With r2SCAN+U, we obtain for CaCo2O4 (Pnma) (remark: without LO-TO splitting) a highest zone-center phonon frequency of 686 cm⁻¹.
Calculations on mobile holes (h⁺) in LaInPO (R3̄m, No. 166) with r2SCAN+SOC yield a highest power factor over relaxation time (300 K) of 7.3 ×10¹⁰ W/(m K² s), a highest power factor over relaxation time (600 K) of 14 ×10¹⁰ W/(m K² s) and a highest power factor over relaxation time (900 K) of 20 ×10¹⁰ W/(m K² s).